Q: What does r²SCAN give for a Ga atom (bonded to 4 O; to 5 O without the defect; 2.93 Å from the defect) at interstitial H (charge +1; as a hydroxyl; nearest metals In at 2.5 Å, Ga at 2.7 Å, In at 2.7 Å, In at 2.9 Å and Ga at 2.9 Å) in amorphous InGaZnO_x (In/Ga/Zn molar ratio 2/1/2) (remark: such values missed their lab check; a learned potential made the glass)?
A: The ⁷¹Ga quadrupole coupling C_Q (eQV_zz/h) is -22.8 MHz and the η (EFG) is 0.61.

Task: estimate the HSE06 on r2SCAN geometries result for a Ga atom (bonded to 4 O; 3.01 Å from the defect) at interstitial H (charge -1; as H on metal; nearest metals Zn at 1.7 Å, Zn at 1.7 Å, In at 2.5 Å, Ga at 3.0 Å and Zn at 3.2 Å) in amorphous In-Ga-Zn oxide (In:Ga:Zn = 2:1:1) (remark: such values missed their lab check; a learned potential made the glass; usually not the lowest form at this charge).
Answer: ⁷¹Ga quadrupole coupling C_Q (eQV_zz/h) 25.7 MHz

Q: What does HSE06 on r2SCAN geometries give for a Ga atom (bonded to 4 O; 3.37 Å from the defect) at an O vacancy holding one H (charge -1; as H on metal; the missing O was bonded to 1 In, 2 Ga and 1 Zn; nearest metals Zn at 1.5 Å, Ga at 1.8 Å, Ga at 2.1 Å, Zn at 2.6 Å and In at 3.6 Å) in amorphous InGaZnO_x (In/Ga/Zn molar ratio 2/3/1) (remark: such values missed their lab check; a learned potential made the glass; metals trap two of the electrons, and in HSE06 such forms are almost never as stable as charge +1)?
A: The ⁷¹Ga quadrupole coupling C_Q (eQV_zz/h) is -15.1 MHz.

Q: What does r²SCAN give for a Ga atom (bonded to 4 O; 3.23 Å from the defect) at an O vacancy holding two H (charge +2; as one H on metal and a hydroxyl; the missing O was bonded to 3 Ga; nearest metals Ga at 1.6 Å, Ga at 2.0 Å, Ga at 2.3 Å, Zn at 3.1 Å and Ga at 3.2 Å) in amorphous Ga-Zn mixed oxide with a molar Ga-to-Zn ratio of 2:1 (remark: such values missed their lab check; a learned potential made the glass)?
A: The ⁷¹Ga quadrupole coupling C_Q (eQV_zz/h) is 16.2 MHz and the η (EFG) is 0.33.

Q: What does LAK on r2SCAN geometries give for a Ga atom (bonded to 4 O; to 5 O without the defect; 2.07 Å from the defect) at an O vacancy holding two H (charge +2; as one H on metal and a hydroxyl; the missing O was bonded to 2 In, 1 Ga and 1 Zn; nearest metals Zn at 2.0 Å, Ga at 2.1 Å, In at 2.5 Å, In at 2.9 Å and Ga at 3.2 Å) in amorphous In-Ga-Zn oxide (In:Ga:Zn = 1:2:1) (remark: such values missed their lab check; a learned potential made the glass)?
A: The ⁷¹Ga quadrupole coupling C_Q (eQV_zz/h) is 13.7 MHz.

Task: estimate the r²SCAN result for a Ga atom (with a share of the trapped electrons; neighbours O at 1.90, 1.90 and 1.92 Å; nearest metal Ga at 2.56 Å; 1.35 Å from the defect) at an O vacancy (charge 0; the missing O was bonded to 4 Ga; nearest metals Ga at 1.3 Å, Ga at 1.6 Å, Ga at 2.3 Å, Ga at 2.3 Å and Ga at 3.4 Å) in amorphous In-Ga mixed oxide with a molar In-to-Ga ratio of 1:5 (remark: such values missed their lab check; a learned potential made the glass; the sign means little, as η is near 1).
Answer: ⁷¹Ga quadrupole coupling C_Q (eQV_zz/h) 20.1 MHz and η (EFG) 0.98

Task: estimate the LAK on r2SCAN geometries result for a Ga atom (bonded to 4 O at 1.85 to 1.97 Å) in amorphous InGaZnO4 of low density (5.24 g/cm³) (defect-free, quenched sample 1) (remark: such values missed their lab check; a learned potential made the glass).
Answer: ⁷¹Ga quadrupole coupling C_Q (eQV_zz/h) -22.2 MHz

Q: What does HSE06 on r2SCAN geometries give for a Ga atom (bonded to 5 O; 2.79 Å from the defect) at interstitial H (charge -1; as H on metal; nearest metals In at 1.8 Å, In at 1.9 Å, Ga at 2.8 Å, Ga at 3.2 Å and In at 3.5 Å) in amorphous In-Ga mixed oxide with a molar In-to-Ga ratio of 3:1 (remark: such values missed their lab check; a learned potential made the glass; usually not the lowest form at this charge)?
A: The ⁷¹Ga quadrupole coupling C_Q (eQV_zz/h) is -28.8 MHz.